Calculated properties

GaLi2O4Sc (P2/m) was studied in MACE-MPA-0 (machine-learned potential), where its K0 equals 117 GPa.